Simulation summary

Q: What does CCSD(T) embedded in RPA+ give for Ni interstitial migration in rutile TiO$_{2}$ (charge state +2, unpaired electrons: 2) (remark: By the program's test, r2SCAN's top is a crossing of two electronic states, and not a smooth saddle; this method missed its lab check)?
A: The activation energy for migration along [0 0 1] is 0.90 eV.

Task: estimate the r2SCAN meta-GGA result for Ta migration by the vacancy mechanism in TiC in Fm-3m (rock-salt, on Ti's site, paired with a vacancy of Ti) (remark: The search reached its limit of time before it had tried every likely hop, so a lower path is likelier than usual; The C atoms round a vacancy of Ti can bond to each other in many ways, of which a search meets only some).
Answer: migration barrier in all three dimensions 6.93 eV and max. E$_{TS}$ over solute jumps 6.93 eV

Q: What does HSE06 hybrid DFT give for Pt interstitial migration in ordered zinc-blende In$_{0.5}$Ga$_{0.5}$As (charge state +1, unpaired electrons: 1) (remark: The search reached its limit of time before it had tried every likely hop, so a lower path is likelier than usual)?
A: The E$_{m}$ (along [1 -1 0] and possibly other directions) is 0.71 eV.

Task: estimate the RPA+ on HSE06's orbitals result for Cl interstitial migration in diamond-cubic C (charge state +1) (remark: In earlier runs, with the minimum in another orientation, r2SCAN's value in the smaller cell differed from the larger cell's by 0.24 eV; not checked against measurements).
Answer: migration energy for three-dimensional diffusion 0.87 eV

Q: What does HSE06 hybrid DFT give for O migration by the vacancy mechanism in YOF (rhombohedral, charge +2) (remark: not checked against measurements)?
A: The E$_{m}$ (shortest jump, 2.78 Å) is 0.82 eV.

Q: What does HSE06 hybrid DFT give for Fe interstitial migration in ordered crystalline InGaZnO$_{4}$ (charge state +2, unpaired electrons: 4) (remark: this method missed its lab check)?
A: The activation energy for migration along [0 1 0] is 0.38 eV.

Task: estimate the HSE06 hybrid DFT result for diffusion of O-site C via O vacancies in polar orthorhombic HfO$_{2}$ (charge state 0).
Answer: migration barrier E$_{m}$ in the [0 0 1] direction 1.56 eV and max. E$_{TS}$ over solute jumps 1.54 eV

Task: estimate the HSE06 hybrid DFT result for Fe interstitial migration in bixbyite Sc$_{2}$O$_{3}$ (charge state +1, unpaired electrons: 3) (remark: this method missed its lab check).
Answer: migration energy for three-dimensional diffusion 1.36 eV

Task: estimate the r2SCAN meta-GGA result for Zn interstitial migration in wurtzite AlN (charge state +2).
Answer: migration barrier in the (0 0 1) plane 0.79 eV and activation barrier for 3D migration (upper bound) 1.51 eV

Task: estimate the HSE06 on a learned potential's paths result for O vacancy ($\mathrm{V_{O}}$) diffusion in pyrochlore Lu$_{2}$Ru$_{2}$O$_{7}$ (ion charge: -2, path: the easiest).
Answer: migration energy ΔE$_{m}$ 0.68 eV

Q: What does RPA+ on HSE06's orbitals give for As migration by the interstitial mechanism in Si3N4 (β-phase, charge -1) (remark: this method missed its lab check)?
A: The activation energy for migration along [0 0 1] is 0.36 eV.

Q: What does RPA+ on r2SCAN's orbitals give for diffusion of Sn-site Sc via Sn vacancies in rutile SnO$_{2}$ (charge state -5) (remark: r2SCAN's barrier changed by -0.33 eV from the smaller supercell to the larger, so it may not be converged in the cell's size; The guest and the vacancy have formal charges of one sign, so they may repel, and be kept together only by the definition; this method missed its lab check)?
A: The migration energy for three-dimensional diffusion is 2.61 eV.

Q: What does RPA+ on HSE06's orbitals give for Ni interstitial migration in corundum Al$_{2}$O$_{3}$ (charge state 0) (remark: this method missed its lab check)?
A: The migration energy for three-dimensional diffusion is 1.63 eV.

Q: What does HSE06 hybrid DFT give for Ru interstitial migration in tetragonal SrTiO$_{3}$ (charge state +1, unpaired electrons: 1) (remark: The search reached its limit of time before it had tried every likely hop, so a lower path is likelier than usual; The lowest form's or the saddle's largest moves, in the smaller cell and then in HSE06, add up to over 0.8 Å, so HSE06's value is less sure; this method missed its lab check)?
A: The migration energy for three-dimensional diffusion is 2.13 eV.

Task: estimate the CCSD(T) embedded in RPA+ result for Ag interstitial migration in diamond-cubic Si (charge state +1).
Answer: migration energy for three-dimensional diffusion 0.43 eV

Q: What does HSE06 hybrid DFT give for Ni interstitial migration in zinc-blende ZnTe (charge state 0)?
A: The migration barrier in all three dimensions is 0.40 eV.